Formula  Space group  System  Functional  Remark  Atomic volume [Å^3/atom]
hexagonal HfSiTi  P-62m  -  r2SCAN+rVV10  -  17.0
orthorhombic Fe6Ge2SiSn3  Immm  -  DFT (LDA)  -  12.7
W2Ag2CuAl3  P4mm  -  LAK  -  15.8
tetragonal AsAtCd2  I-42d  -  DFT-r2SCAN  -  35.2
trigonal Br6InNiV  P312  -  HISS  not the ground state  27.0
BaSr3SbBr5  Imm2  -1.6% biaxial strain in the (010) plane  DFT-r2SCAN  -  36.9
triclinic At4Ca3I2  P-1  -  PET-MAD-S 1.6+D3(BJ) (machine-learned potential)  -  41.6
tetragonal IrNb3Pt2  P4/mmm  -  PET-OMat-S (machine-learned potential)  -  16.4
tetragonal Ge2Se8SiSn  P-4  -  DFT-PBEsol  -  27.5
MgZrN2  R-3m  at 5 GPa  rSCAN  -  11.1
rhombohedral HgMg2O5Zn2  R3m  under an applied pressure of 6 GPa  r2SCAN+D3(BJ)  -  12.1
monoclinic magnesium selenide  Cm  -  PET-MAD-S 1.6 (machine-learned potential)  -  26.4